Simulation summary

Calculations on the gas-phase ion-pair formation e⁻ + BMe2(NEt2) → BMe(NEt2)⁺ + CH3⁻ + e⁻ with ωB97M-V//ωB97X-D3(BJ) (remark: not checked against measurements) yield a thermodynamic threshold (T = 0 K) of 9.66 eV.

With r²SCAN+rVV10, we obtain for the reaction NH3(g) + CH3* → NH2* + CH4(g) (exchange with a surface group; the molecule's H atom bonds to the surface group's C atom, and the rest of the molecule stays on the surface) at a surface Ga atom on (0001)-oriented GaN with an otherwise H-terminated surface and one Sc in place of the nearest top atom of the same kind that is not bound to the reacting site (H on three top atoms in four, a neighbouring Ga bears H, 1.05 nm² cell) (remark: the surface rearranged as it relaxed) a R(H-C) in the transition-state geometry, new bond of 1.27 Å, a R(N-H) in the transition-state geometry, bond broken of 1.55 Å, a R(Ga-C) in the transition-state geometry, bond broken of 2.21 Å and a lower-bound estimate of the transition structure's imaginary frequency of 844 cm⁻¹.

Calculations on PdHf₂ (I4/mmm, no. 139) (r2SCAN structure) with GGA-PBEsol yield a ballistic-limit conductance per cross-sectional area, current crossing the (001) plane of 0.597 ×10¹⁵ S/m², a ballistic-limit conductance per cross-sectional area, current crossing the (100) plane of 0.622 ×10¹⁵ S/m², a ballistic-limit conductance per cross-sectional area, current crossing the (110) plane of 0.603 ×10¹⁵ S/m², a ballistic-limit conductance per cross-sectional area, current crossing the (101) plane of 0.620 ×10¹⁵ S/m² and a ballistic-limit conductance per cross-sectional area, current crossing the (111) plane of 0.608 ×10¹⁵ S/m².

Calculations on the reactant complex of the gas-phase oxidative addition W(CO)5 + N2H4 → W(NH2)2(CO)5 (singlet) with ωB97M-V//ωB97X-D3(BJ) (remark: not checked against measurements) yield an enthalpy minus the summed enthalpies of the isolated reactants, all at 298 K of -139.8 kJ/mol.

Calculations on the reaction HF + Si(OH)(NH₂)₂(OSiH₃) → SiF(OH)(NH₂)₂ + SiH₃(OH) in aqueous solution (undissociated molecules at 1 mol/L in pure water, no explicit solvent) with ωB97M-V/SMD//B3LYP-D4 (remark: checked against only a few measurements; the continuum hydrates HF too weakly) yield a G(products) − G(reactants) at 25 °C of -36.8 kJ/mol and an electronic energy of reaction of -30.0 kJ/mol.

With GGA-PBEsol, we obtain for coherently strained Ir on Pd(110) (remark: the same calculation in r2SCAN+rVV10 missed its lab check on wetting) a ΔE per atom for adding monolayer 1 from unstrained bulk metal (< 0 for wetting) of 1.09 eV, a formation energy per atom of monolayer 2 relative to the unstrained bulk metal of -0.29 eV, a formation energy per atom of monolayer 3 relative to the unstrained bulk metal of 0.20 eV, an excess surface energy of the monolayer-covered substrate over the bare substrate, bulk-metal reference of 1.64 J m-2, a monolayer binding energy per adatom, relative to atoms in vacuum, for the first ML (> 0 if bound) of 7.29 eV and a burial energy per atom of the first monolayer, below the substrate's top layer of -0.68 eV.

Calculations on substitutional Ca on the Al site (Ca_Al) in wurtzite aluminum nitride (P6₃mc, no. 186) (net spin 1 μB at charge 0 and 0 μB at charge -1) with HISS (remark: such values missed their lab check) yield a vertical emission energy for radiative electron capture at charge state 0 of 4.21 eV, a Franck-Condon photoionization energy for electron release from charge -1 of 6.05 eV, a photon energy of vertical emission on hole capture at charge -1, if radiative of 0.57 eV and a vertical absorption energy for exciting a valence band electron to the defect at charge 0 of 2.40 eV.

Calculations on gaseous SbH2Cl (name: chlorodihydridoantimony) with ωB97M-V without VV10//ωB97X-D3(BJ) yield a dipole moment of 2.39 D.

With HSE, we obtain for an O vacancy in a stack of amorphous Al2O3 between Mo(110) electrodes with 6.2 more O per nm² (1.2 Å from the electrode's outer plane at interface 1, at a site bonded to 1 Al + 3 Mo, 8.9×10¹³ per cm²) (remark: one site in one model; only its sign was checked against measurements) an electron barrier shift (positive for an increase in effective work function) of -0.03 eV.

Calculations on an unsupported (-101) nanosheet comprising 8 cationic layers of m-Hf₀.₅Zr₀.₅O₂ (P21/c) (Hf and Zr in alternate planes, 1×2 cell, bare) with r²SCAN+rVV10 (remark: not checked against measurements) yield a distance between cation planes 1 and 2, counting inward from the surface (average of top and bottom faces) of 1.732 Å, a distance between cation planes 2 and 3, counting inward from the surface (average of top and bottom faces) of 1.860 Å, a distance between cation planes 3 and 4, counting inward from the surface (average of top and bottom faces) of 2.009 Å and a distance between cation planes 4 and 5, counting inward from the surface (average of top and bottom faces) of 1.902 Å.

With r²SCAN, we obtain for a free-standing 0.64 nm thick (001) film of TiSi2 (Fddd) (with a the shortest axis and c the longest, 3 atomic layers, with 5.1 F atoms/nm² adsorbed in an ordered layer on the top face, 300 K, current along [1-10], by projection on atomic spheres) (remark: magnetic here, unlike the bulk, perhaps spuriously; functionals differ widely on its moments) a proportion of the total ballistic conductance G_bal in the fluorine adlayer of 1.4 %, a fraction of the ballistic conductance carried by layer 1 from the top (Ti/Si) of 27.2 %, a fraction of the ballistic conductance carried by layer 2 from the top (Ti/Si) of 29.6 % and a fraction of the ballistic conductance carried by layer 3 from the top (Ti/Si) of 41.8 %.

With r²SCAN, we obtain for nitrogen incorporated in place of oxygen in an amorphous oxide of In, Ga and Zn in the atomic ratio 1:1:4 (charge 0, with N bonded to Zn at 1.91 Å, Zn at 1.93 Å, In at 2.13 Å) (remark: a learned potential made the glass) a Bader effective charge of that N of -1.12 e.